Computed values

harmonic transition-state theory on optB88-vdW//rev-vdW-DF2 predicts that formation of cyclo[C(CH$_3$)CH$_2$CH$_2$CH$_2$CH$_2$]* and H* from cyclo[CH(CH$_3$)CH$_2$CH$_2$CH$_2$CH$_2$]* on the Al$_3$Sc(111) facet with Al/Sc termination (remark: the same calculation in rev-vdW-DF2 missed its lab check on barriers) has a log10(k$_f$/s⁻¹) at 200 °C of 0.9, a log10(k$_f$/s⁻¹) at 300 °C of 2.8, a log10(k$_f$/s⁻¹) at 400 °C of 4.1, a log10(k$_{rev}$/s⁻¹) at 300 °C, per site at unit coverages of 6.6 and a log₁₀ of the surface reaction probability per collision from the gas phase at 300 °C of -8.1.